Computed values

* Au1 Pt1 Ru1 V1 (space group Pmmm), +1.5% biaxial strain in the (100) plane: SOGGA atomic volume 14 Å3/atom